When interstitial O in the subsurface region of the Si-terminated h-MoSi2(10-11) surface (1.4 O atoms/nm², most stable site up to 2.15 Å deep) is calculated with RPBE on rescaled rev-vdW-DF2 geometries (remark: the same calculation in rev-vdW-DF2 missed its lab check on pure metals; a host atom moved far off its site), the absorption energy (O taken from gaseous H2O minus H2, negative if exothermic) is 1.88 eV and the energy relative to O on the surface is 2.64 eV.
When subsurface interstitial N under the Mo(100) surface (1.3 N atoms/nm², most stable site 2.15 to 4.3 Å deep) is calculated with rev-vdW-DF2 (remark: this method missed its lab check on pure metals), the absorption energy (N taken from gaseous NH3 minus 3/2 H2, negative if exothermic) is 0.96 eV.
When subsurface interstitial Cl under the stepped Ru(10-15) surface (1.0 Cl atoms/nm², most stable site 2.15 to 4.3 Å deep) is calculated with rev-vdW-DF2 (remark: this method missed its lab check on pure metals; metastable, as a structure with a displaced host atom lies over 1 eV lower), the absorption energy (Cl taken from gaseous HCl minus ½ H2, negative if exothermic) is 6.87 eV and the energy relative to Cl on the surface is 8.89 eV.